{"formula": "Ir(111) surface with a 1/4 ML (2×2) oxygen overlayer in fcc hollow sites", "case": "Cl atom (bonded to In, and to Ir of the surface; one of 2 alike) of intact adsorbed InCl3, coverage 0.98 per nm²", "xc": "r²SCAN ΔSCF on r²SCAN+rVV10 geometries", "remark": "its lab check passed, but had no case like this; partly dissociated, with a bond stretched by over 18%", "core-level Cl 2p3/2 binding energy (from the Fermi level, calibrated to one measured line) [eV]": 197.44}
{"formula": "polar Pca2₁ Hf0.25Zr0.75O2 containing Al on 6.25% of cation sites together with compensating O-site vacancies on 1.56% of O sites", "case": "stress-free, one quasi-random Zr23Hf7Al2O63 cell, uniform polarization reversal through the tetragonal structure", "xc": "r²SCAN+rVV10", "mean travel of the anions relative to the cations [Å]": 0.424, "effective charge of an anion over its travel [e]": -1.97}
{"formula": "WS2", "case": "W primary knock-on atom (PKA), 2H polytype, bonded to 6 S, 150-atom cell at 0 K, at r2SCAN+rVV10's lattice, kicked about 3° off the line of one of its bonds, towards that neighbour, 3° from pointing at a bonded neighbour, 130° from the c axis, on a line that passes 0.1 Å from the S atom 2.4 Å ahead", "xc": "r²SCAN molecular dynamics", "farthest excursion of the struck atom (after a recoil of 29.7 eV) [Å]": 4.84}
{"formula": "N vacancy with added H and F near the interface of Al2O3 on GaN(0001)", "case": "1.5 Å into the GaN from interface 1, the Ga face, (0001), of GaN against Al2O3", "xc": "HSE06", "remark": "one site in one model; this method missed its lab check", "transition level above valence band of GaN (+1/-1) [eV]": 2.83}
{"formula": "wurtzite AlN", "sg": "P63mc", "case": "Ge on Al's site next to Hf on Al's site, charge -1, spin 1/2, about Cs symmetry", "xc": "HSE06", "net spin on all the Al atoms [electrons]": 0.18, "net spin on all the Ge atoms [electrons]": 0.17, "net spin on all the Hf atoms [electrons]": 0.37, "net spin on all the N atoms [electrons]": 0.29}
{"formula": "bare β-Si3N4(0001)", "case": "N atom (bonded to 2 C and Ta, and to Si of the surface; one of 2 alike) of intact adsorbed Ta(NtBu)(NEt2)3, coverage 0.67 per nm²", "xc": "HSE06 ΔSCF on r²SCAN+rVV10 geometries", "remark": "its lab check passed, but had no case like this; the surface is metastable, as it has a lower form", "core-level N 1s binding energy (from the vacuum level of the adsorbate-free surface, calibrated to one measured line) [eV]": 404.93, "core-level N 1s binding-energy shift (relative to the substrate's own line) [eV]": 2.28}
{"formula": "trigonal HfS2", "sg": "P-3m1", "case": "1T polytype, in tension along [10-10], other stresses relaxed", "xc": "r²SCAN+rVV10", "lowest phonon frequency (over a small supercell's wavevectors without the translations, negative if imaginary, at 12.5% tensile strain) [THz]": 0.55}
{"formula": "Sn:MgZnO2 (Pmc2₁) at [Sn] = 6.6×10²⁰ cm⁻³, i.e. 3.12% of the Mg sites", "case": "ordered alloy, periodic array of neutral dopants, at the undoped r2SCAN lattice, no spin-orbit coupling", "xc": "LAK on r²SCAN geometries", "remark": "not checked against measurements", "band velocity relative to the undoped band's (corrected for the array's band folding, conduction band, at the level that one electron per dopant would reach)": 0.91, "spectral weight kept by the unfolded band (conduction band, at the level that one electron per dopant would reach) [%]": 84, "share of the band on Sn (conduction band, at the level that one electron per dopant would reach) [%]": 3.2, "share of the band on the replaced atom before doping (conduction band, at the level that one electron per dopant would reach) [%]": 0.3}
{"formula": "shorted capacitor of monoclinic (P21/c) ZrO2 (001) between Ta-ended TaN(111) electrodes", "case": "8 cation planes thick, clamped to the polar phase's lattice, twofold axis a along the polar phase's long axis, rock-salt TaN strained to fit the film, abrupt single-domain model", "xc": "RPBE on r²SCAN+rVV10 geometries", "remark": "the same calculation in HSE06 missed its lab check; a band edge may be pinned at the Fermi level", "electron barrier (mean of both interfaces) [eV]": 0.27, "hole barrier (mean of both interfaces) [eV]": 3.50}
{"formula": "Mg at the Σ9 (114)[1-10] symmetric tilt grain boundary in fcc Cu", "case": "substituting for Cu, 0.92 solute atoms per nm²", "xc": "LAK + Landauer transport", "remark": "the same calculation in r2SCAN missed its lab check on pure metals' clean boundaries; a lower structure may exist; may not be converged", "specific resistance added to the clean boundary's [fΩ m²]": 0.007, "specific resistance [fΩ m²]": 0.129, "mean electron reflection probability [%]": 12.7, "Landauer conductance per area [×10¹⁵ S/m²]": 0.9865}
{"formula": "Pd in place of one Mo atom 1.2 Å below the Si-terminated hexagonal MoSi2(10-11) surface", "xc": "BEEF-vdW on rescaled rev-vdW-DF2 geometries", "remark": "the same calculation in rev-vdW-DF2 missed its lab check on pure metals", "substitution energy (Pd taken from solid Pd, Mo returned to solid Mo) [eV]": 0.58, "segregation energy (from the like site 4.6 Å deep, negative if this site is favored) [eV]": -0.94}
{"formula": "hexagonal La2O3, clean (0001) surface", "case": "etch step COF2(g) → COF (on 1 La and 1 O) + F (on 3 La), with the surface's La-O formed (COF2 breaking its C-F bond), 1.20 nm² cell", "xc": "rev-vdW-DF2//r²SCAN+rVV10", "remark": "not checked against measurements; the adsorbed state is a chemically bound adduct; the path starts from an adduct", "adsorption energy before reaction (negative if bound) [eV]": -1.75}
{"formula": "one V atom on free-standing graphene with a six-atom hole (one ring) whose 6 rim atoms each carry one F", "case": "at the transition state for passing through", "xc": "r²SCAN+rVV10", "deformation energy of the sheet [eV]": 2.46}
{"formula": "clean Mo(110) surface", "case": "surface Mo atom (bonded to 10 Mo, and to 2 C of the adsorbate; 0.1 Å above the adsorbate-free surface's top heavy atom) beside intact adsorbed dicobalt hexacarbonyl tert-butylacetylene, coverage 0.65 per nm²", "xc": "r²SCAN+rVV10", "remark": "partly dissociated, with a bond stretched by over 18%", "shortest bond length Mo-Mo [Å]": 2.64, "longest bond length Mo-Mo [Å]": 3.23, "shortest bond length Mo-C (to the adsorbate) [Å]": 2.13, "longest bond length Mo-C (to the adsorbate) [Å]": 2.25}
{"formula": "the aqueous cleavage of the Ti-N bond of Ti(NH2)3-NHTi(NH2)3 (a cluster model of a nitrogen-rich nitride of Ti) by HO2⁻ (keeping its O-O bond)", "case": "3 further explicit waters, etchant at 1 mol/L, a path on which the metal first binds the new group", "xc": "r²SCAN-D4/SMD//B3LYP-D4", "remark": "this method missed its lab check; the metal has fewer neighbors than in many solids, so may react far more easily than its film; the metal may hold too few waters; ωB97M-V's barriers on metals are below measured ones; forms with a further bridge, which can be much lower, were left out", "Gibbs energy barrier at 25 °C (largest rise from the reactants or any minimum reached first) [kJ/mol]": 38.4, "log10 of the Eyring rate per bond in s⁻¹ (25 °C, 1 mol/L of etchant)": 6.1}
{"formula": "Pd_4 cluster on a 1T-PtSe2 monolayer", "case": "lowest form found, unreacted with the surface", "xc": "r²SCAN+rVV10 in VASP", "remark": "this method missed its lab check", "binding energy per atom against free atoms (positive if bound) [eV]": 3.01}
{"formula": "polar orthorhombic (Pca21) Hf0.75Zr0.25O2 with Si on 3.12% of the cation sites", "case": "stress-free, one quasi-random Hf23Zr8SiO64 cell, uniform polarization reversal with the polar and spacer layers swapping roles", "xc": "HSE06 on r²SCAN+rVV10 geometries", "remark": "another path to the same state is lower", "theoretical band gap (at the transition state) [eV]": 6.24}
{"formula": "TS for the homogeneous vapor-phase exchange of ligands that converts PtHCl(CO)2 and SiH4 into PtH2(CO)2 and SiH3Cl", "case": "singlet path, step 1 of 2", "xc": "ωB97X-D3(BJ)", "Si-Cl distance (bond that the reaction forms) [Å]": 3.13, "Si-Cl Mayer bond order (bond that the reaction forms)": 0.06}
{"formula": "α-AlF3(11-20)", "case": "reaction AlBr* + 2 F* → Al vacancy + AlF2Br(g) at a top Al atom (originally bonded to 5 F), 1.39 nm² cell", "xc": "ωB97M-V//r²SCAN+rVV10", "remark": "not checked against measurements", "desorption energy of the etch product [eV]": 4.04}
{"formula": "Cu diffusion along the coincidence interface of Ru(0001) with bcc Ta(110)", "case": "matched at 6:5 surface cells, rotated by 19.5°, Ta strained by 0.2% and -1.8%", "xc": "PBEsol", "remark": "the same calculation in r2SCAN missed its lab check; an idealized interface; metastable, as the host can rebuild around the defect", "migration barrier of the pair of substitutional Cu and a vacancy on Ru sites (along [2-1-10]) [eV]": 1.85, "migration barrier of the pair of substitutional Cu and a vacancy on Ru sites (along [01-10]) [eV]": 1.85, "migration barrier of the Cu interstitial or interstitialcy (along [2-1-10]) [eV]": 0.96}
{"formula": "orthorhombic Si2N2O", "sg": "Cmc2_1", "case": "boron incorporated on the silicon sublattice neighboring nitrogen on the oxygen site, in its lowest form at each charge", "xc": "HSE06", "remark": "the supercell may bias an open shell's anisotropy; not checked against measurements", "slope of the formation energy with tensile biaxial strain in the (001) plane (charge 0) [meV/%]": 82, "slope of the formation energy with tensile strain under uniaxial stress along [100] (charge 0) [meV/%]": 31}
{"formula": "amorphous In-Zn-O with In:Zn = 1:2", "case": "interstitial H (charge -1)", "xc": "r²SCAN", "remark": "not checked against measurements; a learned potential made the glass; without the cell's charged background, about 0.2 eV higher per unit of positive charge; with the core hole its sign may differ; some sites may ionize in a larger cell; some sites aren't minima in HSE06; some sites include a lasting rearrangement of the glass; most sites probably have a lower form", "initial-state O 1s binding-energy shift (averaged over the O within 4 Å of the defect, relative to the same atoms without it, mean over 28 sites) [eV]": -0.11, "initial-state O 1s binding-energy shift (averaged over the O within 4 Å of the defect, relative to the same atoms without it, lowest of 28 sites) [eV]": -0.29, "initial-state O 1s binding-energy shift (averaged over the O within 4 Å of the defect, relative to the same atoms without it, highest of 28 sites) [eV]": 0.05}
{"formula": "chlorinated α-Al2O3(0001), 5.1 Cl (terminal) and 5.1 OH (bridging) per square nanometre", "case": "reaction O-H* + BCl3 → O-BCl2* + HCl (first ligand exchange), 1.37 nm² cell", "xc": "transition-state theory on HSE06-D3(BJ)//r²SCAN+rVV10", "remark": "r2SCAN+rVV10 missed its lab check on barriers", "log10 of the rate of crossing the barrier in s⁻¹ (from the gas at 1 Torr, per free site, 100 °C)": -17.5, "log10 of the rate of crossing the barrier in s⁻¹ (from the gas at 1 Torr, per free site, 200 °C)": -13.2, "log10 of the rate of crossing the barrier in s⁻¹ (from the gas at 1 Torr, per free site, 300 °C)": -10.3, "log10 of the rate of crossing the barrier in s⁻¹ (from the gas at 1 Torr, per free site, 400 °C)": -8.2, "log10 of the rate constant of crossing the barrier in s⁻¹ (from the adsorbed state, 100 °C)": -9.9, "log10 of the rate constant of crossing the barrier in s⁻¹ (from the adsorbed state, 200 °C)": -5.0}
{"formula": "Ca at the coincidence interface between Cu(111) and bcc Ta(110)", "case": "one solute atom per 0.78 nm², matched at 14:10 surface cells, rotated by 10.2°, Ta strained by 3.1% and -2.7%", "xc": "PBEsol", "remark": "the same calculation in r2SCAN missed its lab check; an idealized interface, with no sites tried inside the Ta; the conductor would break within itself first", "Rice-Wang change in the work of separation per solute atom (negative if embrittling) (solute on the Ta fracture surface) [eV]": -1.82}